Within DFT (PBE), AgSbZr2O6 (space group P4/mmm) is found to have a density of 6.042 g/cm^3, an avg. NN distance r$_{NN}$ of 2.219 Å, an a-axis lattice constant of 4.092 Å, a c lattice constant of 8.338 Å and an avg. NN distance at the Ag site (20 neighbors) of 3.268 Å.